Calculated properties

Ni$_9$Pt$_7$ in R$\bar{3}$m, No. 166
functional: r2SCAN meta-GGA
calculated band gap E$_g$: 0.0 eV

Ni$_2$TiTe$_3$ in P2$_1$/m, No. 11
functional: r²SCAN+rVV10
ρ: 6.73 g cm⁻³
cohesive energy per atom: 4.18 eV per atom
total density of states (TDOS) at E$_F$: 0.28 per eV per atom